DFT results

Crystal	Case	Theory	Remark	Adsorption energy E_ads (negative = exothermic) [eV]
SiF4 adsorbate on NH2/NH-terminated β-Si3N4(0001) (6.0 NH2 nm⁻², 6.0 NH nm⁻²)	coverage 0.67 per nm², intact	rev-vdW-DF2//r2SCAN+rVV10	not checked against measurements	-0.62
SiPh(OMe)3 adsorbed on α-cristobalite SiO2(101) with 4.9 single silanols per nm²	coverage 0.61 per nm², intact	ωB97M-V//r2SCAN+rVV10	the same calculation in r2SCAN+rVV10 missed its lab check	-1.13
AlMe2Cl adsorbed on Si(111) with one Cl on each top Si atom	coverage 0.87 per nm², intact	RPBE-D3//r2SCAN+rVV10	not checked against measurements; counts from the monomer, though the vapour can be largely dimers	-0.34
SiMe3(OEt) adsorbed on hydroxylated α-Al2O3(0001), with 15.3 bridging OH per nm²	coverage 0.73 per nm², intact	RPBE-D3//r2SCAN+rVV10	not checked against measurements	-0.87
adsorbed BH3 on the hydroxylated (-111) surface of monoclinic HfO2, with 2.3 terminal and 2.3 bridging OH groups per nm²	coverage 0.76 per nm², intact	r2SCAN+rVV10	not checked against measurements; counts from the monomer, though the vapour can be largely dimers	-2.06